Simulation summary

Cl diffusion along the Σ7 (321)[-111] symmetric tilt grain boundary in bcc Mo | r2SCAN (remark: this method missed its lab check) | segregation energy from the energetically most favorable site in bulk molybdenum (negative if exothermic) -2.20 eV